{"compound": "C13H12Cl3N3Zn", "space_group": "P-1", "method": "r2SCAN+rVV10", "V/N [Å^3/atom]": 11.0}